Simulation summary

formula; system; method; remark; principal component of A(⁶⁷Zn) with the smallest absolute value [MHz]; ⁶⁷Zn principal hyperfine coupling constant (intermediate in magnitude) [MHz]; principal component of A(⁶⁷Zn) with the largest absolute value [MHz]
silicon; Bi at a substitutional site next to Zn at a substitutional site (Bi_Si–Zn_Si), charge 0, spin 1/2, about Cs symmetry, nucleus: Zn with 3 Si at 2.33 to 2.44 Å and 1 Bi at 2.66 Å, part of the defect, 2.44 Å from the atom with the most spin; DFT-HSE06; "probably depends on the cell's size; the isotropic part lacks core polarization"; -0.70; -31.1; -33.2
zinc oxide; vanadium incorporated on the Zn sublattice, charge +1, spin 1, about C3v symmetry, nucleus: Zn with 4 O at 1.96 to 2.02 Å, 3.26 Å from the atom with the most spin, mean of 3 alike; DFT-HSE06; the isotropic part lacks core polarization; 1.92; 2.02; 2.45